Task: estimate the r2SCAN+rVV10 result for RbInAl2Te4 in #97.
Answer: density ρ 4.99 g/cm^3, E_hull (compound itself excluded from the hull) 10 meV per atom and atomization energy per atom 3.32 eV per atom